ordered Sn0.2Si0.3Ge0.5 (space group Imm2) by GFN1-xTB (tight binding) => bulk modulus 73 GPa
Al2AsBi (space group P3m1) by PBE => bulk modulus 49 GPa